Computed values

MACE-MPA-0 (machine-learned potential) predicts that monoclinic Al$_4$NbNi$_3$ (#6) has a G$_{Hill}$ of 63.16 GPa, an isotropic Young's modulus in the Voigt–Reuss–Hill (VRH) scheme of 166.2 GPa, a Hill-averaged Poisson ratio of 0.316, a longitudinal wave speed c$_L$ in a polycrystal of 6.374 km s⁻¹, a polycrystalline shear wave velocity of 3.309 km s⁻¹ and an elastic Debye temperature θ$_D$ of 462.4 K.
PET-MAD-S 1.6 (machine-learned potential) predicts that monoclinic Cl$_3$FPd (#8) has a G$_{Hill}$ of 13.99 GPa, an isotropic Young's modulus in the Voigt–Reuss–Hill (VRH) scheme of 36.75 GPa, a Γ-point frequency of the computational cell's topmost phonon branch of 587.8 cm^-1, an E$_{mix}$ (ref. PdF$_4$ and PdCl$_4$, both I41md) of 15.11 meV/atom, a Hill-averaged Poisson ratio of 0.314 and a longitudinal wave speed c$_L$ in a polycrystal of 3.689 km s⁻¹.
DFT-r2SCAN gives orthorhombic HfRuSi (#62) a G$_{Hill}$ of 99.00 GPa, an isotropic Young's modulus in the Voigt–Reuss–Hill (VRH) scheme of 256.4 GPa, a Hill-averaged Poisson ratio of 0.295, a longitudinal wave speed c$_L$ in a polycrystal of 5.602 km s⁻¹, a polycrystalline shear wave velocity of 3.022 km s⁻¹ and an elastic Debye temperature θ$_D$ of 401.0 K.
SevenNet-l3i5 (machine-learned potential) predicts that CdLaPt2Al2 (P-3m1) has a G$_{Hill}$ of 23.91 GPa, an isotropic Young's modulus in the Voigt–Reuss–Hill (VRH) scheme of 66.45 GPa, a single-crystal elastic constant C11 of 161.4 GPa, a single-crystal elastic constant C12 of 110.9 GPa, a single-crystal elastic constant C13 of 73.42 GPa and a single-crystal elastic constant C33 of 107.1 GPa.
PET-OMat-S (machine-learned potential) predicts that tetragonal AlPtRhTi (#119) has a G$_{Hill}$ of 67.96 GPa, an isotropic Young's modulus in the Voigt–Reuss–Hill (VRH) scheme of 181.8 GPa, a single-crystal elastic constant C11 of 232.8 GPa, a single-crystal elastic constant C12 of 179.3 GPa, a single-crystal elastic constant C13 of 142.8 GPa and a single-crystal elastic constant C33 of 287.8 GPa.
MACE-MPA-0+D3(BJ) (machine-learned potential) gives monoclinic AgIn$_2$LiS$_2$Se$_2$ (#5) a G$_{Hill}$ of 13.36 GPa, an isotropic Young's modulus in the Voigt–Reuss–Hill (VRH) scheme of 36.43 GPa, a Γ-point frequency of the computational cell's topmost phonon branch of 396.1 cm^-1, an E$_{mix}$ (ref. LiAgIn$_2$S$_4$ and LiAgIn$_2$Se$_4$, both I$\bar{4}$) of 2.935 meV/atom, a Hill-averaged Poisson ratio of 0.364 and a longitudinal wave speed c$_L$ in a polycrystal of 3.628 km s⁻¹.
PET-MAD-S 1.6 (machine-learned potential) predicts that orthorhombic Ag$_2$AuCu$_5$ (#65) has a G$_{Hill}$ of 40.62 GPa, an isotropic Young's modulus in the Voigt–Reuss–Hill (VRH) scheme of 109.8 GPa, a Γ-point frequency of the computational cell's topmost phonon branch of 206.6 cm^-1, an E$_{mix}$ (ref. Au$_3$Cu$_5$ and Ag$_3$Cu$_5$, both Cmmm) of 2.156 meV/atom, a Hill-averaged Poisson ratio of 0.351 and a longitudinal wave speed c$_L$ in a polycrystal of 4.018 km s⁻¹.
MACE-MPA-0 (machine-learned potential) predicts that tetragonal CuPd$_2$Zn$_5$ (#139) has a G$_{Hill}$ of 39.70 GPa, an isotropic Young's modulus in the Voigt–Reuss–Hill (VRH) scheme of 106.7 GPa, a single-crystal elastic constant C11 of 180.6 GPa, a single-crystal elastic constant C12 of 62.15 GPa, a single-crystal elastic constant C13 of 103.6 GPa and a single-crystal elastic constant C33 of 127.6 GPa.
MACE-MPA-0 (machine-learned potential) gives orthorhombic CHfN$_2$Nb$_3$ (#44) a G$_{Hill}$ of 113.3 GPa, an isotropic Young's modulus in the Voigt–Reuss–Hill (VRH) scheme of 296.4 GPa, a Hill-averaged Poisson ratio of 0.308, a longitudinal wave speed c$_L$ in a polycrystal of 6.589 km s⁻¹, a polycrystalline shear wave velocity of 3.471 km s⁻¹ and an elastic Debye temperature θ$_D$ of 497.3 K.
DFT-PBEsol gives cubic IrMnSnTi (#216) a G$_{Hill}$ of 102.2 GPa, an isotropic Young's modulus in the Voigt–Reuss–Hill (VRH) scheme of 265.7 GPa, a single-crystal elastic constant C11 of 345.7 GPa, a single-crystal elastic constant C12 of 157.9 GPa and a single-crystal elastic constant C44 of 108.2 GPa.
SevenNet-0 (machine-learned potential) predicts that monoclinic CaOS$_3$Y$_2$ (#8) has a G$_{Hill}$ of 30.99 GPa, an isotropic Young's modulus in the Voigt–Reuss–Hill (VRH) scheme of 78.97 GPa, a Hill-averaged Poisson ratio of 0.274, a longitudinal wave speed c$_L$ in a polycrystal of 5.443 km s⁻¹, a polycrystalline shear wave velocity of 3.037 km s⁻¹ and an elastic Debye temperature θ$_D$ of 352.4 K.
PET-MAD-S 1.6 (machine-learned potential) predicts that cubic F$_6$NaRb$_2$Zn (#225) has a G$_{Hill}$ of 22.89 GPa, an isotropic Young's modulus in the Voigt–Reuss–Hill (VRH) scheme of 58.63 GPa, a Hill-averaged Poisson ratio of 0.281, a longitudinal wave speed c$_L$ in a polycrystal of 4.236 km s⁻¹, a polycrystalline shear wave velocity of 2.340 km s⁻¹ and an elastic Debye temperature θ$_D$ of 316.0 K.
DFT-PBEsol predicts that cubic HgMg$_2$Sn (#225) has a G$_{Hill}$ of 20.06 GPa, an isotropic Young's modulus in the Voigt–Reuss–Hill (VRH) scheme of 53.14 GPa, a single-crystal elastic constant C11 of 84.94 GPa, a single-crystal elastic constant C12 of 33.28 GPa, a single-crystal elastic constant C44 of 16.92 GPa and a Hill-averaged Poisson ratio of 0.325.
MACE-MPA-0 (machine-learned potential) gives trigonal BaCd$_2$LaSn$_2$ (#164) a G$_{Hill}$ of 19.76 GPa, an isotropic Young's modulus in the Voigt–Reuss–Hill (VRH) scheme of 49.32 GPa, a single-crystal elastic constant C11 of 72.19 GPa, a single-crystal elastic constant C12 of 19.44 GPa, a single-crystal elastic constant C13 of 24.47 GPa and a single-crystal elastic constant C33 of 32.61 GPa.
PET-OMat-S (machine-learned potential) predicts that monoclinic CuGa$_2$LiS$_2$Se$_2$ (#5) has a G$_{Hill}$ of 27.24 GPa, an isotropic Young's modulus in the Voigt–Reuss–Hill (VRH) scheme of 69.98 GPa, a Γ-point frequency of the computational cell's topmost phonon branch of 408.0 cm^-1, an E$_{mix}$ (ref. LiCuGa$_2$Se$_4$ and LiCuGa$_2$S$_4$, both I$\bar{4}$2m) of 3.371 meV/atom, a Hill-averaged Poisson ratio of 0.284 and a longitudinal wave speed c$_L$ in a polycrystal of 4.621 km s⁻¹.
Hartree-Fock gives orthorhombic AgCs$_2$Sb (#63) a G$_{Hill}$ of 4.53 GPa, an isotropic Young's modulus in the Voigt–Reuss–Hill (VRH) scheme of 11.96 GPa, a Γ-point frequency of the computational cell's topmost phonon branch of 156.9 cm^-1, a Hill-averaged Poisson ratio of 0.321, a longitudinal wave speed c$_L$ in a polycrystal of 2.066 km s⁻¹ and a polycrystalline shear wave velocity of 1.061 km s⁻¹.